Computed values

ωB97X-D3(BJ) gives gaseous Sb(OH)(OiPr)2⁺ (doublet, cation of: hydroxodiisopropoxoantimony) a lowest Hirshfeld spin population on one isopropoxo ligand of 0.00 and a highest Hirshfeld spin population on one isopropoxo ligand of 0.97.